DFT results

a-InGaZnO₄ obtained at a quenching rate of 3 K ps⁻¹, H atom (neighbours Ga at 1.63 Å (which has 3 O), Zn at 1.97 Å (3 O); nearest O at 2.72 and 2.87 Å) at an O vacancy holding one H (charge +1; as H on metal; the missing O was bonded to 1 Ga and 3 Zn; nearest metals Ga at 1.8 Å, Zn at 1.9 Å, Zn at 2.9 Å, Zn at 3.1 Å and Ga at 3.3 Å) by LAK on r2SCAN geometries (remark: such values missed their lab check, which had only other elements; a learned potential made the glass; includes a lasting rearrangement of the glass) → quadrupolar coupling C_Q(²H) 0.066 MHz, quadrupole asymmetry parameter η 0.19